We ran PET-MAD (a learned potential) on interfacial Ga migration in Si(001)/SiO2 (model A, path O-Si⁴⁺-O, site 6, Si-O-Si angles 131°, 137°) and found that its total-energy change for the migration step is 1.45 eV and its hopping barrier is 2.04 eV.
When Tl hopping along O-Si⁴⁺-O at a Si(001)/SiO2 interface, model A (around 30: Si-O-Si 161° and 154°) at +3.0% strain is calculated with PET-MAD (a learned potential), the total-energy change for the migration step is 6.65 eV and the hopping barrier is 6.65 eV.